- Al3PN2 (P3m1, No. 156): DFT (PBEsol) Debye temperature (elastic) 608.7 K
- CaCdOSe (P6_3mc, No. 186): DFT (PBEsol) Debye temperature (elastic) 281.5 K
- Cs2Au2HfSe3S (P1, No. 1): DFT (PBEsol) Debye temperature (elastic) 163.7 K
- Ag2LaYSe4 (P2/m, No. 10): DFT (PBEsol) Debye temperature (elastic) 192.4 K
- Zr3Pb (Cmcm, No. 63): DFT (PBEsol) Debye temperature (elastic) 233.9 K
- Ru2HfSi (P4/mmm, No. 123): DFT (PBEsol) Debye temperature (elastic) 435.4 K
- RbGdIn2I6 (R3, No. 146): DFT (PBEsol) Debye temperature (elastic) 65.41 K
- SrHOBr (P63mc): vdW-DF2 Debye temperature (elastic) 228.7 K
- LaPdIn2Si (Imm2, No. 44): DFT (PBEsol) Debye temperature (elastic) 267.8 K
- GaAl2B2As5 (R3m): DFT (PBEsol) Debye temperature (elastic) 419.1 K
- Cs4TlF5 (I4, No. 79): DFT (PBEsol) Debye temperature (elastic) 156.9 K
- Cs4Li4Te3S (I4mm, No. 107): DFT (PBEsol) Debye temperature (elastic) 161.7 K
- NiGaP (F-43m): AM05 Debye temperature (elastic) 323.4 K
- BaYAgSe3 (Cmcm): r2SCAN meta-GGA Debye temperature (elastic) 226.4 K
- NaBaSF (P4/nmm, No. 129): DFT (PBEsol) Debye temperature (elastic) 280.9 K
- ZnInGaHfN4 (Pm, No. 6): DFT (PBEsol) Debye temperature (elastic) 384.2 K